DFT results

| compound | symmetry | system | method | remark | result |
|---|---|---|---|---|---|
| Mo(C2H5)F3* → Mo(C2H5)F2* + F* on Mo(110) | - | - | harmonic transition-state theory on r2SCAN+rVV10//rev-vdW-DF2 | the same calculation in rev-vdW-DF2 missed its lab check on barriers; the saddle has no imaginary mode on a rigid slab | log10 k_fwd (s⁻¹) at 200 °C 7.9; log10 k_fwd (s⁻¹) at 300 °C 8.9; log10 k_fwd (s⁻¹) at 400 °C 9.6; log10 of the reverse rate constant in s⁻¹ at 300 °C, per site at unit coverages 8.3 |
| β-Ga2O3 | C2/m | complex of a missing Ga atom and Ge substituting for Ga, charge -1, spin 1/2, on the Ga site with 4 O at a mean 1.84 Å and the Ga site with 4 O at a mean 1.84 Å, about Cs symmetry, nucleus: Ga with 6 O at 1.91 to 2.12 Å, 2.01 Å from the atom with the most spin | DFT-HSE06 | this charge is never the stable one | e²qQ/h for ⁶⁹Ga 11.5 MHz; quadrupole asymmetry parameter 0.61; integrated spin magnetization in the atom's Voronoi volume -0.007 electrons; integrated s spin density inside the atomic PAW sphere -0.005 electrons; spin-up minus spin-down p occupation in the atom's PAW sphere -0.006 electrons; integrated d spin density inside the atomic PAW sphere 0.001 electrons |
| sodium–tungsten neutral-atom pair in isolation | - | lowest-energy electronic solution found, classical scattering integral over the repulsive part of the pair potential, energy as ECM | scalar-relativistic LDA | not checked against measurements | σm at 100 eV 3.57 Å²; σm at 300 eV 2.09 Å²; σm at 1000 eV 1.08 Å²; σm at 3000 eV 0.546 Å² |
| reaction of SiH(SiH3)2-SiH3 (a silicon cluster model) with H3O⁺ in water that hydrolyzes the Si–Si bond | - | 3 extra explicit H2O, [etchant] = 1 M, direct route, no adduct | ωB97M-V/SMD//B3LYP-D4 | this method missed its lab check; probably too high, as the hydronium must stay beside the bond | ΔG‡ at 25 °C (maximum rise in G from the reactants or any prior minimum) 190.3 kJ/mol; lg(k/s⁻¹) per bond from Eyring theory at 25 °C and c(etchant) = 1 mol/L -20.6; log_10 of the second-order transition-state theory rate constant per bond in M⁻¹ s⁻¹ (25 °C, dilute limit) -20.6 |
| gas-phase reaction AsCl2(NEt2) → AsCl2 + NEt2 | - | - | ωB97M-V//PBE0-D3(BJ) | not checked against measurements | enthalpy of bond dissociation at 298 K 243.6 kJ/mol; Gibbs free energy of reaction at 298 K and 1 bar 187 kJ/mol; Gibbs free energy of reaction at 500 K and 1 bar 148 kJ/mol; Gibbs free energy of reaction at 700 K and 1 bar 109 kJ/mol |
| the reaction cyclo[CH(O)CH2CH2CHCHCH]* + O* → cyclo[CCHCH(O)CH2CH2CH]* + OH* on W(110) | - | - | harmonic transition-state theory on rev-vdW-DF2 | this method missed its lab check on barriers | log10(kf/s⁻¹) at 200 °C, per site at unit coverages -1.6; log10(kf/s⁻¹) at 300 °C, per site at unit coverages 1.0; log10(kf/s⁻¹) at 400 °C, per site at unit coverages 2.8; log10 of the reverse rate constant in s⁻¹ at 300 °C, per site at unit coverages 6.8 |
| Σ5 (430)/(100)[001] asymmetric tilt grain boundary in diamond-cubic Ge | - | - | DFT-HSE06 | not checked against measurements | γGB 0.354 J m⁻² |
| aqueous-phase [Ni(C4H5NO4)(H2O)3] | - | octahedral, triplet, ligand bound by 1 amine N and 2 carboxyl O; ligand, in any protonation state: L-aspartate | B3LYP-D4/C-PCM with 12 explicit outer waters | - | mean Ni–O_carboxyl distance 2.075 Å; average bond distance between Ni and the amine N of the ligand 2.083 Å; mean Ni–O(H2O) bond length 2.110 Å; H-bond count with outer waters (solute as donor) 6; number of solute–outer water hydrogen bonds with the solute as acceptor 6 |